Calculated properties

Cu$_{2}$Ni$_{5}$La$_{5}$ in C2/m / r2SCAN / real part of the dielectric constant at a wavelength of 633 nm -2.6 / imaginary relative permittivity (2nk) at 633 nm 22
IrLa$_{2}$Br in R$\bar{3}$m / r²SCAN+rVV10 / real part of the dielectric constant at a wavelength of 633 nm 2.5 / imaginary relative permittivity (2nk) at 633 nm 7.7